Simulation summary

HISS gives C on O's site with added F near the interface of amorphous Al2O3 on amorphous InGaZnO4 (1.2 Å into the amorphous InGaZnO4 from interface 1) (remark: one site in one model; one charge is only metastable; the glass itself may hold the carrier; includes a wider rearrangement of the stack; its depth differs with its charge; the same calculation in HSE06 missed its lab check) an ε(0/-1) − E_VBM, a-InGaZnO4 of 3.70 eV.
HSE06 gives near-interfacial V_O in an amorphous SiO2/InGaZnO4 bilayer, both layers amorphous (6.4 Å into the amorphous InGaZnO4 from interface 1) (remark: one site in one model; one charge is only metastable; the defect moves or rebonds away from this site; a lower structure may be missing; this method missed its lab check) an ε(+2/+1) − E_VBM, a-InGaZnO4 of 4.16 eV.
r2SCAN gives substitutional Fe on an Ga site near the amorphous HfO2/amorphous InGaZnO4 interface (2.9 Å into the amorphous InGaZnO4 from interface 1) (remark: one site in one model) an ε(+1/0) − E_VBM, a-InGaZnO4 of 1.04 eV.